PBEsol, with HSE06's band energies predicts that CaGeO3 perovskite (Pnma) (carriers: electrons) has a μe (best axis, full e–ph matrix elements) of 160 cm2/V·s, an electron mobility weighted by the density-of-states effective mass to the power 3/2 of 44 cm2/V·s, a τm (electrons) of 37 fs, a magnitude of the thermoelectric power α for electron doping of 10¹⁸ cm⁻³ within that model of 340 uV/K, an acoustic-phonon resistivity share ρac/ρ for electrons (nearest 5%) of 5 % and a DOS effective mass m*d of electrons with HSE06 band energies of 0.45 mₑ.
PBEsol, with HSE06's band energies predicts that Ag1 Al1 Cd1 Te4 Zn1 (I-4) (carriers: electrons) has a μe (best axis, full e–ph matrix elements) of 1100 cm2/V·s, a basal-plane electron mobility (tetragonal, trigonal or hexagonal crystal) of 1100 cm2/V·s, an electron mobility along the c axis of a tetragonal, trigonal or hexagonal crystal of 1100 cm2/V·s, an electron mobility weighted by the density-of-states effective mass to the power 3/2 of 49 cm2/V·s, a τm (electrons) of 84 fs and a magnitude of the thermoelectric power α for electron doping of 10¹⁸ cm⁻³ within that model of 220 uV/K.